Simulation summary

With SevenNet-l3i5+D3(BJ) (machine-learned potential), we obtain for LaHBrI (R3m) (remark: without LO-TO splitting) a top zone-centre optical mode of 983 cm-1.
With PBEsol+DMFT, we obtain for CrRh2Pt (C2/m) a computed energy band gap of 0.00 eV.